crystal  system  theory  remark  result
a-InZnO (In:Zn = 1:5)  O atom (neighbours Zn at 1.88 Å (which has 4 O), Zn at 1.92 Å (4 O), In at 2.09 Å (5 O)), no defects, quench #1, broadening = 1 eV, energy calibrated to expt. ZnO peak  r2SCAN with half a core hole  not checked against measurements; a learned potential made the glass  peak absorption cross section at the oxygen K edge (1st peak out of 4) 0.90 Mb; oxygen K-edge photoabsorption cross section at peak 2 of 4 0.88 Mb; O K-edge NEXAFS cross section at the 3rd of 4 maxima 0.67 Mb; maximum cross-section of the 4th of 4 peaks in the O K-edge absorption spectrum 0.52 Mb
amorphous In-Ga-Zn oxide (In:Ga:Zn = 1:1:2)  O atom (neighbours Ga at 1.83 Å (which has 4 O), Zn at 1.89 Å (3 O), In at 2.11 Å (5 O); 3.67 Å from the defect) at an O vacancy (charge +2; the missing O was bonded to 1 In and 2 Zn; nearest metals Zn at 2.0 Å, Zn at 2.4 Å, In at 2.7 Å, Ga at 3.1 Å and Ga at 3.5 Å), 1 eV broadening, energy scale calibrated to ZnO's measured peak  LAK with a full core hole on r2SCAN geometries  not checked against measurements; a learned potential made the glass  peak absorption cross section at the oxygen K edge (1st peak out of 5) 0.91 Mb; oxygen K-edge photoabsorption cross section at peak 2 of 5 0.96 Mb; O K-edge NEXAFS cross section at the 3rd of 5 maxima 0.64 Mb; maximum cross-section of the 4th of 5 peaks in the O K-edge absorption spectrum 0.56 Mb; maximum cross-section of the 5th of 5 peaks in the O K-edge absorption spectrum 0.61 Mb
amorphous 1:2:1 indium-gallium-zinc oxide  O atom (neighbours Ga at 1.85 Å (which has 4 O), Ga at 1.86 Å (4 O), Zn at 2.03 Å (4 O); 3.43 Å from the defect) at an O vacancy (charge 0; the missing O was bonded to 1 In, 1 Ga and 1 Zn; nearest metals In at 1.3 Å, Ga at 1.7 Å, Zn at 3.2 Å, In at 3.4 Å and Zn at 3.5 Å), 1 eV broadening, energies calibrated against the measured ZnO peak  r2SCAN with a full core hole  not checked against measurements; a learned potential made the glass; includes a lasting rearrangement of the glass  peak absorption cross section at the oxygen K edge (1st peak out of 2) 1.29 Mb; oxygen K-edge photoabsorption cross section at peak 2 of 2 0.90 Mb
amorphous In-Ga oxide (In:Ga = 2:1)  O atom (neighbours Ga at 1.82 Å (which has 4 O), Ga at 1.94 Å (5 O), In at 2.16 Å (6 O)), defect-free, quenched sample 5, 1 eV broadening, energy scale calibrated to ZnO's measured peak  r2SCAN with a full core hole  not checked against measurements; a learned potential made the glass  peak absorption cross section at the oxygen K edge (1st peak out of 3) 1.03 Mb; oxygen K-edge photoabsorption cross section at peak 2 of 3 0.99 Mb; O K-edge NEXAFS cross section at the 3rd of 3 maxima 0.39 Mb
reduced-density amorphous InGaZnO4 (ρ = 5.53 g cm⁻³)  O atom (neighbours Ga at 1.89 Å (which has 4 O), In at 2.06 Å (5 O), In at 2.16 Å (6 O)), no defects, quench #6, broadening = 1 eV, energy calibrated to expt. ZnO peak  r2SCAN with half a core hole  not checked against measurements; a learned potential made the glass  peak absorption cross section at the oxygen K edge (1st peak out of 3) 1.15 Mb; oxygen K-edge photoabsorption cross section at peak 2 of 3 1.07 Mb; O K-edge NEXAFS cross section at the 3rd of 3 maxima 0.47 Mb
amorphous 3:1:2 indium-gallium-zinc oxide  mean spectrum of 8 random O atoms, no defects, quench #5, broadening = 1 eV, energy calibrated to expt. ZnO peak  r2SCAN with half a core hole  not checked against measurements; a learned potential made the glass  peak absorption cross section at the oxygen K edge (1st peak out of 2) 0.96 Mb; oxygen K-edge photoabsorption cross section at peak 2 of 2 0.98 Mb
a-InZnO (In:Zn = 1:2)  O atom (neighbours Zn at 1.96 Å (which has 4 O), Zn at 1.98 Å (4 O), Zn at 1.99 Å (4 O), In at 2.09 Å (5 O)), no defects, quench #4, broadening = 1 eV, energy calibrated to expt. ZnO peak  r2SCAN with half a core hole  not checked against measurements; a learned potential made the glass  peak absorption cross section at the oxygen K edge (1st peak out of 3) 0.92 Mb; oxygen K-edge photoabsorption cross section at peak 2 of 3 1.13 Mb; O K-edge NEXAFS cross section at the 3rd of 3 maxima 1.08 Mb
amorphous In-Ga-Zn oxide (In:Ga:Zn = 3:2:1)  O atom (neighbours Ga at 1.84 Å (which has 4 O), Ga at 1.88 Å (4 O), Zn at 2.00 Å (5 O)), defect-free, quenched sample 8, 1 eV broadening, energy scale calibrated to ZnO's measured peak  LAK with a full core hole on r2SCAN geometries  not checked against measurements; a learned potential made the glass  peak absorption cross section at the oxygen K edge (1st peak out of 3) 1.01 Mb; oxygen K-edge photoabsorption cross section at peak 2 of 3 1.02 Mb; O K-edge NEXAFS cross section at the 3rd of 3 maxima 0.37 Mb